{"formula": "Au3SiY2", "sg": "Pmm2", "case": "+1.5% biaxial strain in the (100) plane", "xc": "r²SCAN", "remark": "doubtful", "energy relative to the unstrained cell [meV/atom]": 7.727}